Crystal	Space group	System	Functional	Remark	First (lowest) phonon-scattering resonance frequency, from phase shifts, whether sharp or broad [THz]
beta-gallium oxide	C2/m, #12	interstitial H, q = +1	PBEsol (partly with r2SCAN force constants) + T-matrix	not checked against measurements; the defect's scattering is probably a little low; a charged defect's resonance can depend on the cell's size; rough, as an atom is too loosely held to be harmonic	2.1
zinc-blende GeSi	F-43m, #216	Sr on the Si site, ordered structure, neutral defect, Sr relaxed off-site, resembling an interstitial–vacancy pair	r2SCAN + T-matrix	not checked against measurements; rough, as its electronic state depends on the k-points; the real, disordered material conducts heat much less well; rough, as an atom is too loosely held to be harmonic; sensitive to a small gap between the defect's levels	0.92
c-indium oxide	-	Sr on the In site, S6 site of the In sublattice, net charge -1	HSE06 (partly with r2SCAN force constants) + T-matrix	not checked against measurements; the defect's scattering is probably a little low; a charged defect's resonance can depend on the cell's size	2.1
cubic diamond (carbon)	-	interstitial Li, zero net charge, N↑ − N↓ = 1	HSE06 (partly with r2SCAN force constants) + T-matrix	not checked against measurements; leaves out scattering by the defect's spin or reorientation; from a small supercell, whose images affect the defect strongly	18
4H-silicon carbide	P63mc, #186	Ge on the C site, polytype 4H, h site of the C sublattice, defect charge +1, spin moment 1 μB	PBEsol (partly with r2SCAN force constants) + T-matrix	not checked against measurements; the defect's scattering is probably a little low; a charged defect's resonance can depend on the cell's size; leaves out scattering by the defect's spin or reorientation; rough, as its electronic state depends on the k-points; sensitive to a small gap between the defect's levels	4.5
MgO	Fm-3m	Se on O's site, neutral	r2SCAN + T-matrix	not checked against measurements	5.2
B4 zinc oxide	-	Mn on the Zn site, net charge: +1, number of unpaired electrons: 4	r2SCAN + T-matrix	not checked against measurements; the defect's scattering is probably a little low; a charged defect's resonance can depend on the cell's size; leaves out scattering by the defect's spin or reorientation	2.2
zinc-blende gallium arsenide	-	Ta on the Ga site, charge state +1, 1 unpaired electron	HSE06 (partly with r2SCAN force constants) + T-matrix	not checked against measurements; the defect's scattering is probably a little low; a charged defect's resonance can depend on the cell's size; leaves out scattering by the defect's spin or reorientation; from a small supercell, whose images affect the defect strongly; rough, as its distortion may be an artifact of one k-point; the force constants are rough	1.8
zinc-blende aluminum phosphide	F-43m, #216	Ta on the Al site, uncharged, 2 unpaired e⁻	PBEsol (partly with r2SCAN force constants) + T-matrix	not checked against measurements; leaves out scattering by the defect's spin or reorientation	2.0
diamond-cubic germanium	-	substitutional Mo atom, uncharged, 2 unpaired e⁻	PBEsol (partly with r2SCAN force constants) + T-matrix	not checked against measurements; leaves out scattering by the defect's spin or reorientation; from a small supercell, whose images affect the defect strongly; the host's gap nearly or wholly closes in this functional	1.7
wurtzite gallium nitride	P63mc, #186	Hf on the Ga site, q = +1	PBEsol (partly with r2SCAN force constants) + T-matrix	not checked against measurements; the defect's scattering is probably a little low; a charged defect's resonance can depend on the cell's size; from a small supercell, whose images affect the defect strongly	3.0
cubic boron phosphide	-	F on the P site, charge-neutral defect, F displaced from the lattice site after relaxation	PBEsol (partly with r2SCAN force constants) + T-matrix	not checked against measurements; from a small supercell, whose images affect the defect strongly	4.3
zinc-blende indium phosphide	F-43m, #216	interstitial Ni, uncharged	HSE06 (partly with r2SCAN force constants) + T-matrix	not checked against measurements; rough, as an atom is too loosely held to be harmonic	1.3
sapphire (alumina)	-	Ge on the Al site, q = -1	r2SCAN + T-matrix	not checked against measurements; the defect's scattering is probably a little low; a charged defect's resonance can depend on the cell's size	4.1